[DFT-r2SCAN] Co7Pd3Ni2 [Amm2]: density of states within about 0.4 eV of the Fermi energy = 0.895 states/eV per atom, spin polarisation in the vicinity of the Fermi level = -69.88 %, largest single-site spin moment (m_max) = 2.029 μB
[DFT-HSE06] Ca3Ni6Cu2Al [C2/m]: density of states within about 0.4 eV of the Fermi energy = 0.348 states/eV per atom
[DFT-HSE06] Sr3Li2AuSn3 [R32]: density of states within about 0.4 eV of the Fermi energy = 0.222 states/eV per atom
[DFT-r2SCAN] V2FeS4 [Pm]: density of states within about 0.4 eV of the Fermi energy = 0.553 states/eV per atom
[DFT (LDA)] Y3Ag3Al8 [C2/m], Ge at the Al position (GeAl) (5-fold site), 1 in every 16 substituted: density of states within about 0.4 eV of the Fermi energy = 0.391 states/eV per atom
[r²SCAN+rVV10+SOC] CoPd3Si4 [Pm], Bi at the Si position (BiSi) (site 4 of 4), 1 in every 16 substituted: density of states within about 0.4 eV of the Fermi energy = 0.278 states/eV per atom
[DFT-PBEsol] Sc2InSe [P63/mmc], Cd at the In position (CdIn), 1 in every 8 substituted: density of states within about 0.4 eV of the Fermi energy = 0.615 states/eV per atom
[DFT-r2SCAN] Mg3Rh3Bi [R-3m], Au substituting for Bi, 1 in 4: density of states within about 0.4 eV of the Fermi energy = 0.253 states/eV per atom
[TM] CaIrCoSi2 [I-4m2]: density of states within about 0.4 eV of the Fermi energy = 0.383 states/eV per atom
[DFT-PBEsol] BaRhSbF [P4/nmm]: density of states within about 0.4 eV of the Fermi energy = 0.473 states/eV per atom
[r²SCAN+rVV10] L12 Ni3Al, Pt at the Ni position (PtNi), 1 in every 24 substituted: density of states within about 0.4 eV of the Fermi energy = 0.601 states/eV per atom, spin polarisation in the vicinity of the Fermi level = -50.73 %, net spin magnetisation per cell = 7.316 μB, largest single-site spin moment (m_max) = 0.423 μB
[rVV10] Ge3BiGaTe6 [Cm], neutral Te vacancy (site 5 of 6), 33-atom cell: density of states within about 0.4 eV of the Fermi energy = 0.358 states/eV per atom
[r²SCAN-L] Ti5Ta3C4 [R3m], Sc substituting for Ti (site 1 of 3), 1 in 20: density of states within about 0.4 eV of the Fermi energy = 0.627 states/eV per atom
[DFT-PBEsol] ordered Sn0.375Ge0.375Si0.25 [Pm], As at the Sn position (AsSn) (next to 2 Ge, 1 Si and 1 Sn), 1 in every 12 substituted: density of states within about 0.4 eV of the Fermi energy = 0.171 states/eV per atom
[r²SCAN+SOC] ordered NbAs0.25P0.75 [Cm] (remark: doubtful: the average over energy may be far from the value at the Fermi level itself, and can even change the other way): density of states within about 0.4 eV of the Fermi energy = 0.240 states/eV per atom
[DFT-HSE06] HfAg3S4 [P-43m]: density of states within about 0.4 eV of the Fermi energy = 0.602 states/eV per atom
[DFT-PBEsol] HfZr3NbN5 [R3m], neutral N vacancy (site 4 of 5), 30-atom cell: density of states within about 0.4 eV of the Fermi energy = 0.336 states/eV per atom
[DFT (LDA)] Ta6Mo5Co [Immm]: density of states within about 0.4 eV of the Fermi energy = 0.644 states/eV per atom
[TM] SrPt2GaAl [I-4m2]: density of states within about 0.4 eV of the Fermi energy = 0.460 states/eV per atom
[DFT-PBEsol] YbHg [Pm-3m] (remark: doubtful: the average over energy may be far from the value at the Fermi level itself, and can even change the other way): density of states within about 0.4 eV of the Fermi energy = 5.194 states/eV per atom
[DFT-PBEsol] Y2PtZn5 [P21/m], neutral Pt-on-Zn antisite (PtZn) (9-fold site), simulation box of 32 atoms: density of states within about 0.4 eV of the Fermi energy = 0.495 states/eV per atom
[r²SCAN+SOC] MoPd5Cu2 [Fmmm]: density of states within about 0.4 eV of the Fermi energy = 0.718 states/eV per atom
[LAK] Mg3Rh3In [R-3m]: density of states within about 0.4 eV of the Fermi energy = 0.278 states/eV per atom
[DFT-PBEsol] Zr2FeZn [Cmmm]: density of states within about 0.4 eV of the Fermi energy = 0.739 states/eV per atom, spin polarisation in the vicinity of the Fermi level = 15.02 %, largest single-site spin moment (m_max) = 0.806 μB